Simulation summary

PBE0-D3(BJ)//ωB97X-D3(BJ) run on gas-phase ligand exchange Rh(EtCp)(CO)2 + AlCl3 → RhCl(CO)2 + Al(EtCp)Cl2 (remark: not checked against measurements) finished: enthalpy change of the reaction at 298 K = 139.2 kJ mol⁻¹
PW6B95-D3(BJ)//ωB97X-D3(BJ) run on gas-phase protolysis Nb((CH3)3CN)(N(CH3)2)3 + CH3OH → Nb((CH3)3CN)(N(CH3)2)2(CH3O) + HN(CH3)2 (remark: the same calculation in ωB97M-V missed its lab check on transition metals' reaction enthalpies) finished: enthalpy change of the reaction at 298 K = -56.3 kJ mol⁻¹
ωB97M-V//ωB97X-D3(BJ) run on the gas-phase abstraction Sc(Me-amd)3 + H → Sc(CH3NC(CH3)NCH2)(Me-amd)2 + H2, Me-amd: N,N'-dimethylacetamidinate (remark: this method missed its lab check on transition metals' reaction enthalpies) finished: enthalpy change of the reaction at 298 K = -74.3 kJ mol⁻¹, ΔG of reaction at 100 °C and 1 bar = -82.6 kJ mol⁻¹, ΔG of reaction at 200 °C and 1 bar = -85.5 kJ mol⁻¹, ΔG of reaction at 300 °C and 1 bar = -88.7 kJ mol⁻¹, ΔG of reaction at 400 °C and 1 bar = -92.1 kJ mol⁻¹
ωB97M-V//ωB97X-D3(BJ) run on gas-phase reaction MoH2Cp2 + Si(CH3)(OSiH3)3 → MoH2(CH3)Cp + Si(OSiH3)3(cyclo[CHCHCHCHCH]), second reactant: a molecular model of a methyl; surface modeled: a low-k organosilicate (remark: not checked against measurements) finished: enthalpy change of the reaction at 298 K = 301.3 kJ mol⁻¹, ΔG of reaction at 100 °C and 1 bar = 285.9 kJ mol⁻¹, ΔG of reaction at 200 °C and 1 bar = 281.7 kJ mol⁻¹, ΔG of reaction at 300 °C and 1 bar = 277.3 kJ mol⁻¹, ΔG of reaction at 400 °C and 1 bar = 272.8 kJ mol⁻¹
ωB97M-V//ωB97X-D3(BJ) run on homogeneous gas reaction Nb(CH3O)5 + Cl → Nb(CH3O)4(HCHO) + HCl (abstraction by Cl) (remark: this method missed its lab check on transition metals' reaction enthalpies) finished: enthalpy change of the reaction at 298 K = -44.6 kJ mol⁻¹, ΔG of reaction at 100 °C and 1 bar = -56.3 kJ mol⁻¹, ΔG of reaction at 200 °C and 1 bar = -59.6 kJ mol⁻¹, ΔG of reaction at 300 °C and 1 bar = -63.1 kJ mol⁻¹, ΔG of reaction at 400 °C and 1 bar = -66.7 kJ mol⁻¹
ωB97M-V//ωB97X-D3(BJ) run on gas-phase insertion MoCp2Cl2 + SiH2 → Mo(SiH2Cl)Cp2Cl (remark: this method missed its lab check on transition metals' reaction enthalpies) finished: enthalpy change of the reaction at 298 K = -328.9 kJ mol⁻¹, ΔG of reaction at 100 °C and 1 bar = -259.5 kJ mol⁻¹, ΔG of reaction at 200 °C and 1 bar = -240.4 kJ mol⁻¹, ΔG of reaction at 300 °C and 1 bar = -221.3 kJ mol⁻¹, ΔG of reaction at 400 °C and 1 bar = -202.3 kJ mol⁻¹
PBE0-D3(BJ)//ωB97X-D3(BJ) run on protonolysis reaction IrF6(g) + PH3(g) → Ir(PH2)F5(g) + HF(g) (remark: the same calculation in ωB97M-V missed its lab check on transition metals' reaction enthalpies; spin-contaminated; a ground state's spin is unsure; a species has a lower, rearranged form; strong spin-orbit coupling is left out) finished: enthalpy change of the reaction at 298 K = -80.3 kJ mol⁻¹
PBE0-D3(BJ)//ωB97X-D3(BJ) run on the gas-phase ligand exchange MoHCl4 + AlH3 → MoH2Cl3 + AlH2Cl (remark: not checked against measurements) finished: enthalpy change of the reaction at 298 K = -111.8 kJ mol⁻¹
PW6B95-D3(BJ)//ωB97X-D3(BJ) run on the gas-phase protolysis SiF(CH3)3 + HF → SiF2(CH3)2 + CH4 finished: enthalpy change of the reaction at 298 K = -160.1 kJ mol⁻¹
r2SCAN-D4//ωB97X-D3(BJ) run on gas-phase ligand exchange Ti(CH3CH(CH3)O)4 + SiH2Cl2 → Ti(CH3CH(CH3)O)3Cl + SiH2ClOCH(CH3)2 (remark: not checked against measurements) finished: enthalpy change of the reaction at 298 K = -46.7 kJ mol⁻¹
ωB97M-V//ωB97X-D3(BJ) run on the gas-phase protolysis SiI(CH3)3 + HI → SiI2(CH3)2 + CH4 finished: enthalpy change of the reaction at 298 K = -78.4 kJ mol⁻¹, ΔG of reaction at 100 °C and 1 bar = -76.4 kJ mol⁻¹, ΔG of reaction at 200 °C and 1 bar = -75.4 kJ mol⁻¹, ΔG of reaction at 300 °C and 1 bar = -74.2 kJ mol⁻¹, ΔG of reaction at 400 °C and 1 bar = -72.7 kJ mol⁻¹
CCSD(T)//ωB97X-D3(BJ) run on the gas-phase protolysis Nb(CH3O)2Cl3 + CH3OH → Nb(CH3O)3Cl2 + HCl (remark: the same calculation in ωB97M-V missed its lab check on transition metals' reaction enthalpies) finished: enthalpy change of the reaction at 298 K = -10.1 kJ mol⁻¹